Formula; Symmetry; Case; Method; Misfit strain for the best simple lattice match to TiN(001) [%]; Minimal coincident interface area (MCIA) with TiN(001) at 2% tolerance [Å²]
Ta4V13Cr3B16; I4/m; substrate: TiN(001); DFT-r2SCAN; 22.9; 116